1. a single Zn adatom on Si(111), with one H on each top Si atom: r2SCAN+rVV10 distance to the nearest H atom (at the easiest hop's saddle) 2.88 Å, height above the clean surface's outermost atom (at the easiest hop's saddle) 2.24 Å, Bader charge (at the easiest hop's saddle) 0.02 e, magnitude of its Hirshfeld spin moment (at the easiest hop's saddle) 0.00 μB
2. single Au adatom on θ-TaN(0001), with a full layer of NH in the places of the next N: rev-vdW-DF2 (remark: an idealized termination) distance to the nearest H atom (at its lowest site) 2.27 Å, height above the clean surface's outermost atom (at its lowest site) 1.76 Å, Bader charge (at its lowest site) -0.48 e, magnitude of its Hirshfeld spin moment (at its lowest site) 0.00 μB
3. one Ag atom adsorbed on the (0001) face of Ru whose fcc hollows are saturated with H: r2SCAN+rVV10 distance to the nearest H atom (at its lowest site) 2.10 Å, height above the clean surface's outermost atom (at its lowest site) 1.32 Å, Bader charge (at its lowest site) 0.33 e, magnitude of its Hirshfeld spin moment (at its lowest site) 0.00 μB